DFT results

Ba4PbSn5O15 (P4/mmm, no. 123), +2% (001) biaxial strain, out-of-plane dimension fixed by GGA-PBE => average of the two in-plane principal stresses (tension taken as positive) 5.768 GPa